DFT results

We ran r2SCAN+rVV10 on a single W adatom on Mo(110) under 3% of biaxial tension and found that its distance to the nearest Mo atom (at its lowest site) is 2.41 Å, its height above the clean surface's outermost atom (at its lowest site) is 1.74 Å, its Bader charge (at its lowest site) is -0.24 e and its magnitude of its Hirshfeld spin moment (at its lowest site) is 0.00 μB.